Simulation summary

compound; space group; functional; result
Ce5Al; P6/mmm; r2SCAN; "bare intraband plasma frequency ħω_p 1.89 eV; smallest principal value of unscreened ħω_p 1.84 eV; energy of the lowest-lying plasmon 11.86 eV; −ε′/ε″ (633 nm) 0.22; solar absorptivity of the opaque material 34 %; luminous transmittance of a 10 nm thick film 15 %"
CuAu2Te4; C2/m; r2SCAN; "elastic constant C11 96.9 GPa; elastic constant C12 60.8 GPa; elastic constant C13 59.9 GPa; elastic constant C22 109 GPa; elastic constant C23 67.0 GPa; elastic constant C33 83.6 GPa"
Nb6Ru5Pt; C2/m; r2SCAN; "interband ε2 at 0.5 eV 91; interband ε2 at 0.75 eV 48; interband ε2 at 1 eV 42; interband ε2 at 1.25 eV 41; interband ε2 at 1.5 eV 40; interband ε2 at 2 eV 39"
KSr2YBr8; P2/m; r2SCAN+rVV10; average electron effective mass 6.70 m_0
MnCu2Au2; C2/m; r2SCAN; "elastic constant C44 65.6 GPa; elastic constant C55 39.2 GPa; elastic constant C66 66.0 GPa; elastic constant C15 15.9 GPa; elastic constant C25 5.4 GPa; elastic constant C35 -14.4 GPa"
Rb3(SO4)F; I4/mcm; r2SCAN+SOC; "hole-band spin splitting 0.00 meV; valence-band spin-splitting strength αv 0.00 eV Å; spin splitting ΔCB 0.00 meV; k-linear conduction-band spin-splitting coefficient 0.00 eV Å"
Sr2Mn2O4Te; Pnma; r2SCAN; "per-atom electron population of the occupied Mn(3d) states 5.1; occupied Mn 3d band center relative to the valence band maximum -3.45 eV; per-atom electron population of the occupied O(2p) states 5.1; occupied O 2p band center relative to the valence band maximum -3.97 eV; per-atom electron population of the occupied Te(5s) states 1.8; occupied Te 5s band center relative to the valence band maximum -10.60 eV"
In3CrF6; Fm-3m; r2SCAN+U; "electric field gradient Vzz at Cr 0.00 ×10²¹ V/m²; electric field gradient Vzz at F 7.22 ×10²¹ V/m²; EFG asymmetry parameter η at the F site 0.00"
RaSrSiS4; P21/m; r2SCAN+rVV10; "avg. Bader vol. (Ra) 30.9 Å3; avg. Bader vol. (Sr) 18.7 Å3; avg. Bader vol. (Si) 5.4 Å3; avg. Bader vol. (S) 32.0 Å3"
LaSc2Al3; P4/mmm; r2SCAN; "shortest Sc–Al bond length 2.92 Å; shortest La–Al bond length 3.30 Å"
AsO2; C2/c; r2SCAN; "average Bader charge of As 2.40 e; average Bader charge of O -1.20 e"
epsilon-silver vanadium oxide; -; r2SCAN; "b-axis hole effective mass 1.7 m_0; hole effective mass along a 1.8 m_0"
melilite-type Eu2P3N7; -; r2SCAN; "Eu 5d projected DOS at the Fermi level (states/eV per Eu atom) 0.014; Eu 4f projected DOS at the Fermi level (states/eV per Eu atom) 0.62; P 3p projected DOS at the Fermi level (states/eV per P atom) 0.003; N 2p projected DOS at the Fermi level (states/eV per N atom) 0.060"
Li2Pb3Se4; C2/m; r2SCAN+rVV10; average electron effective mass 0.24 m_0
V3W3Mo2; Immm; r2SCAN; "per-atom electron population of the occupied V(3d) states 3.9; vanadium 3d band centre (filled states only, Fermi level at zero) -1.70 eV; per-atom electron population of the occupied W(5d) states 5.0; tungsten 5d band centre (filled states only, Fermi level at zero) -2.31 eV; per-atom electron population of the occupied Mo(4d) states 5.3; molybdenum 4d band centre (filled states only, Fermi level at zero) -2.62 eV"
TlPaS3; R-3; HSE06; "calculated smallest valence-to-conduction band separation at the same k-point 1.97 eV; calculated SOC-corrected band gap 1.68 eV; calculated minimum direct band gap with spin-orbit coupling 1.75 eV"